DFT results

formula; space group; system; method; remark; result
2H-AlN; -; Sc_{Al}-O_{N}, charge state -1, Cs symmetry; HSE06 at r2SCAN's lattice; -; average O–Al bond length over 2 bonds to the defect O 1.779 Å
o-HfO2; Pca2_1; O_{i}-Si_{Hf}, charge -1, spin 1/2, about C1 symmetry, nucleus: O with 1 Si at 1.77 Å and 2 Hf at 2.15 to 2.34 Å, 2.48 Å from the atom with the most spin; r2SCAN on HSE06 geometries; "this charge is never the stable one; the electron may be partly the host's own"; "¹⁷O C_Q -4.03 MHz; ∫(ρ↑ − ρ↓) dV over the atom's Voronoi cell 0.041 electrons"
a-HfO2/a-InGaZnO4 stack; -; "In atom (bonded to 5 O at 2.03 to 2.29 Å; 2.7 Å from the defect's centre; 1.3 Å into the amorphous InGaZnO4 from the interface) at an O vacancy (charge +2; 2.4 Å into the amorphous InGaZnO4 from the interface) in a stack"; HSE06; "one small model of the interface; includes a wider rearrangement of the stack; atoms move off their sites"; IAO atomic charge of indium in the electronic ground state 1.17 e
MoP; P-6m2; vacancy-mediated nickel diffusion, P-substitutional, in a pair with V_P, rich limits at Δμ_i = 0 or zero vacancy formation energy, whichever is reached first, without other compounds; RPBE on r2SCAN geometries; "the same calculation in r2SCAN missed its lab check; an upper bound; diffusion in real samples may be far faster"; "activation energy of diffusion with equilibrium vacancies, Mo-rich 3.27 eV; activation energy of diffusion with equilibrium vacancies, P-rich 4.52 eV"
aqueous deprotonation with ligand loss [Ca(C2H3O2)(H2O)6]⁺ → [Ca(C2H3O2)(OH)(H2O)4] + H2O + H⁺; -; ligand, in any protonation state: acetate; r2SCAN-D4/SMD//B3LYP-D4 with no outer waters and a literature proton hydration energy; "the same calculation in ωB97M-V/SMD missed its lab check; the method's mean absolute error on like measurements is 4.0 log units"; acid dissociation exponent at 25 °C 16.0
the aqueous cleavage of the Ge-Si bond of Ge(SiH3)(OH)2-SiH3 (a cluster model of SiGe) by HF; -; 6 further explicit waters, etchant at 1 mol/L, associative path; ωB97M-V/SMD//B3LYP-D4; this method missed its lab check; "ΔG of the reactant complex vs. separated reactants (25 °C) 16.0 kJ mol⁻¹; G(TS1) − G(separated reactants) for Ge–F formation at 25 °C 52.1 kJ mol⁻¹; G(first intermediate, adduct) − G(separated reactants) at 25 °C 42.8 kJ mol⁻¹; Gibbs free energy change ΔG on going from the separated reactants to the second TS (Ge–Si scission) at 25 °C 143.5 kJ mol⁻¹; Gibbs free energy change at 25 °C from the separated reactants to the second intermediate, with the bond broken and a new group bonded to the central atom 137.7 kJ mol⁻¹; G(TS3, 2 H transfers) − ΣG(isolated reactants) at 25 °C 146.7 kJ mol⁻¹"
the reaction NH3* → NH2* + H* on Mo(321) precovered with 7.2 Br per nm²; -; 1.11 nm² cell; r2SCAN+rVV10//rev-vdW-DF2; not checked against measurements; reaction energy with each species adsorbed separately -0.95 eV
near-interface Si vacancy in Si3N4/Si(111); -; 7.0 Å on the Si side of interface 1, site bonded to 4 Si atoms; HISS; "one site in one model; shallow levels aren't counted"; "energetically favored charge state with E_F at the VBM of silicon 2 e; defect charge state with the Fermi level at the Si conduction band edge -1 e"
rutile SnO2; P42/mnm; Ir on Sn's site, charge +2, spin 1/2, about D2h symmetry, nucleus: Sn with 6 O at 2.05 to 2.08 Å, 5.87 Å from the atom with the most spin, mean of 4 alike; DD-PBE0 on HSE06 geometries; the isotropic part lacks core polarization; "isotropic ¹¹⁹Sn hyperfine coupling constant A_iso 7.52 MHz; anisotropic ¹¹⁹Sn hyperfine coupling constant b (A∥ = a + 2b) -0.70 MHz"
reaction 3 Al(CH3)3(g) + ZrI4(g) → ZrAl3(s) + 5/2 C2H6(g) + 4 CH3I(g); -; -; optB88-vdW//rev-vdW-DF2; this method missed its lab check, putting depositions too far uphill; "E_elec(products) − E_elec(reactants) 2.20 eV; Gibbs reaction energy at 200 °C, all gases at 1 bar each 1.90 eV; Gibbs reaction energy at 300 °C, all gases at 1 bar each 1.80 eV; Gibbs reaction energy at 400 °C, all gases at 1 bar each 1.70 eV"
gaseous VCl3(OSiMe3); -; name: trichloro(trimethylsiloxo)vanadium; ωB97X-D3(BJ); -; max. bond angle Cl-V-O 118 °
interstitial H in amorphous Sn-Zn oxide (Sn:Zn = 1:2); -; 154-atom sample no. 5, Fermi level at the conduction band minimum, against ½H2; DD-PBE0; "a learned potential made the glass; not checked against measurements"; "E_form (q = +1, most stable site) -0.67 eV; formation energy E_f at the most favorable site for charge -1, with the -1 state restricted to the hydride 0.09 eV"